Computed values

aqueous C4H4O6²⁻, singlet, protonated at alcohol O ×2; ligand, in any protonation state: L-tartrate by ωB97M-V/SMD//B3LYP-D4 with no outer waters → IAO partial charge of the most negatively charged donor atom -0.76 e, most positive H atomic charge (IAO) 0.388 e
aqueous C2H5O7P2³⁻, singlet, closed by a hydrogen bond from an acidic OH to another of its oxygens, protonated at alcohol O and phosphoryl O; ligand, in any protonation state: 1-hydroxyethane-1,1-diphosphonate by ωB97M-V/SMD//B3LYP-D4 with no outer waters → IAO partial charge of the most negatively charged donor atom -1.19 e, most positive H atomic charge (IAO) 0.381 e
aqueous C5H10NO4⁺, singlet, protonated at amine N and carboxyl O ×2; ligand, in any protonation state: L-glutamate by ωB97M-V/SMD//B3LYP-D4 with no outer waters → IAO partial charge of the most negatively charged donor atom -0.58 e, most positive H atomic charge (IAO) 0.439 e
C4H4NO2 monoanion in an aqueous medium, singlet; ligand, in any protonation state: succinimidate by ωB97M-V/SMD//B3LYP-D4 with no outer waters → IAO partial charge of the most negatively charged donor atom -0.70 e
HNCS(aq), singlet, protonated at N; ligand, in any protonation state: thiocyanate by ωB97M-V/SMD//B3LYP-D4 with no outer waters → IAO partial charge of the most negatively charged donor atom -0.50 e, most positive H atomic charge (IAO) 0.388 e
aqueous C3H5N2⁺, singlet, protonated at ring N ×2; ligand, in any protonation state: pyrazole by ωB97M-V/SMD//B3LYP-D4 with no outer waters → IAO partial charge of the most negatively charged donor atom -0.17 e, most positive H atomic charge (IAO) 0.403 e
C7H5O3 monoanion in an aqueous medium, singlet, protonated at phenolic O; ligand, in any protonation state: salicylate by ωB97M-V/SMD//B3LYP-D4 with no outer waters → IAO partial charge of the most negatively charged donor atom -0.74 e, most positive H atomic charge (IAO) 0.383 e
C9H8NO⁺ dissolved in water, singlet, protonated at phenolic O and ring N; ligand, in any protonation state: 8-hydroxyquinolinate by ωB97M-V/SMD//B3LYP-D4 with no outer waters → IAO partial charge of the most negatively charged donor atom -0.55 e, most positive H atomic charge (IAO) 0.435 e
aqueous C2H7O7P2⁻, singlet, closed by a hydrogen bond from an acidic OH to another of its oxygens, protonated at alcohol O and phosphoryl O ×3; ligand, in any protonation state: 1-hydroxyethane-1,1-diphosphonate by ωB97M-V/SMD//B3LYP-D4 with no outer waters → IAO partial charge of the most negatively charged donor atom -1.09 e, most positive H atomic charge (IAO) 0.434 e
C2H2O3²⁻(aq), singlet; ligand, in any protonation state: glycolate by ωB97M-V/SMD//B3LYP-D4 with no outer waters → IAO partial charge of the most negatively charged donor atom -1.06 e
CH6N⁺ dissolved in water, singlet; ligand, in any protonation state: methylamine by ωB97M-V/SMD//B3LYP-D4 with no outer waters → IAO partial charge of the most negatively charged donor atom -0.46 e, most positive H atomic charge (IAO) 0.388 e
aqueous C3H4N2, singlet, protonated at ring N; ligand, in any protonation state: pyrazole by ωB97M-V/SMD//B3LYP-D4 with no outer waters → IAO partial charge of the most negatively charged donor atom -0.34 e, most positive H atomic charge (IAO) 0.366 e
aqueous C3H12N2²⁺, singlet, protonated at amine N ×2; ligand, in any protonation state: 1,3-diaminopropane by ωB97M-V/SMD//B3LYP-D4 with no outer waters → IAO partial charge of the most negatively charged donor atom -0.45 e, most positive H atomic charge (IAO) 0.394 e
C3H7NO2(aq), singlet, protonated at amine N; ligand, in any protonation state: L-alaninate by ωB97M-V/SMD//B3LYP-D4 with no outer waters → IAO partial charge of the most negatively charged donor atom -0.76 e, most positive H atomic charge (IAO) 0.387 e